* I4/mcm CoSn2(110) on C2/m CuNbO3(021): r2SCAN+rVV10 shortest distance across the interface 1.88 Å, interface dipole potential -0.65 eV
* F-43m InSb(110) on F-43m CdTe(110): r2SCAN+rVV10 with HSE06 band edges valence band step from CdTe to InSb 0.74 eV [expt.: the interface of InSb with CdTe: valence band offset 0.87 eV (in size, (100) face, room temperature deposit, not ordered, abrupt interface, soft X-ray photoemission)]